First-principles data

Q: What does r²SCAN+rVV10 give for C₄H₁₀Cl₂N₂NiO₂ [P2₁/c]?
A: The electron effective mass along b is 34 mₑ and the effective mass of electrons along the ab-plane normal is 36 mₑ.